First-principles data

transition-state theory on r2SCAN+rVV10 predicts that the ligand transfer F* + BCl3 → Cl* + BFCl2, which hands Cl to a top Hf atom (originally bonded to 5 F and 3 O) on fluorinated m-HfO$_2$($\bar{1}$11) with 18.3 F/nm² (A = 1.31 nm² per surface cell) (remark: this method missed its lab check on barriers; a lower path may exist; a surface atom is also pulled from its site; the starting site has a lower form; the surface is metastable, as it has a lower form) has a log10 of the pseudo-first-order rate constant in s⁻¹ per free site, from the gas at 1 Torr and 150 °C of -5.3, a log10 of the pseudo-first-order rate constant in s⁻¹ per free site, from the gas at 1 Torr and 250 °C of -4.1, a log10 of the pseudo-first-order rate constant in s⁻¹ per free site, from the gas at 1 Torr and 350 °C of -3.2, a log10 of the surface reaction rate constant in s⁻¹ at 150 °C, from the adsorbed state of 0.9, a log10 of the surface reaction rate constant in s⁻¹ at 250 °C, from the adsorbed state of 2.9 and a log10 of the surface reaction rate constant in s⁻¹ at 350 °C, from the adsorbed state of 4.4.

transition-state theory on r2SCAN+rVV10 gives tetrakis(dimethylamido)molybdenum adsorbed on pristine Pt(111) (surface cell area 1.07 nm², p = 10 Pa) (remark: its electronic state is in doubt) a log₁₀ of the equilibrium fractional surface coverage of the undissociated molecule at 250 °C, reactions excluded of 0.0.

PBE0-D3(BJ)//ωB97X-D3(BJ) predicts that the gas-phase dissociation ZrMeCl2 → ZrMeCl + Cl (remark: not checked against measurements; a ground state's spin is unsure) has a BDE(0 K) of 5.31 eV.

LDA gives a perovskite SrTiO$_3$ supercell of 8 formula units with 2 Sr replaced by Gd and another 1 Sr removed (lowest arrangement found, stress-free, space group Pmm2, pseudocubic axes a ≤ b ≤ c) (remark: not checked against measurements; omits the quantum motion that keeps real SrTiO3 non-polar; includes local shifts around the defects) a mean Ti polar displacement along the a axis of 0.000 Å, a mean polar off-centring of titanium along the b axis of 0.000 Å and an average c-axis polar displacement of titanium atoms of 0.161 Å.

scalar-relativistic LDA predicts that the Rb–Tc pair (neutral atoms, isolated) (lowest state found, referenced to the free atoms) (remark: not checked against measurements) has an interaction energy ΔE$_{int}$ at 1.4 Å of 32.25 eV, an interaction energy ΔE$_{int}$ at 1.5 Å of 20.48 eV, an interaction energy ΔE$_{int}$ at 1.6 Å of 12.54 eV, an interaction energy ΔE$_{int}$ at 1.8 Å of 4.055 eV, an interaction energy ΔE$_{int}$ at 2 Å of 0.839 eV and an interaction energy ΔE$_{int}$ at 2.2 Å of -0.098 eV.

HSE06 on r2SCAN geometries gives a Zn atom (bonded to 4 O; 3.59 Å from the defect) at an O vacancy holding one H (charge -1; as H on metal; the missing O was bonded to 2 In and 1 Zn; nearest metals In at 2.1 Å, In at 2.1 Å, Zn at 2.2 Å, Zn at 2.7 Å and Zn at 3.6 Å) in low-density a-InGaZnO$_4$ (ρ = 4.75 g/cm³) (remark: such values missed their lab check; a learned potential made the glass; metals trap two of the electrons, and in HSE06 such forms are almost never as stable as charge +1) a ⁶⁷Zn C_Q of 11.8 MHz.

binary-encounter-Bethe (BEB) theory on Hartree-Fock orbitals with an ωB97M-V threshold gives gaseous AlMe(NH2)2 (name: diamido(methyl)aluminium) (remark: not checked against measurements) a total electron-impact ionization cross section Q$_{ion}$(70 eV) of 11.1 Å², a total electron-impact ionization cross section Q$_{ion}$(100 eV) of 10.7 Å², a total electron-impact ionization cross section Q$_{ion}$(200 eV) of 8.43 Å², a total electron-impact ionization cross section Q$_{ion}$(500 eV) of 4.91 Å² and a total electron-impact ionization cross section Q$_{ion}$(1000 eV) of 2.96 Å².

HSE06 on r2SCAN geometries gives a Ga atom (bonded to 4 O; 2.75 Å from the defect) at interstitial H (charge +1; as a hydroxyl; nearest metals In at 2.7 Å, In at 2.7 Å, Ga at 2.8 Å, In at 2.8 Å and In at 2.9 Å) in amorphous indium-gallium oxide (1:1 In:Ga) (remark: such values missed their lab check; a learned potential made the glass; includes a lasting rearrangement of the glass) a ⁷¹Ga QCC (C_Q) of 15.4 MHz.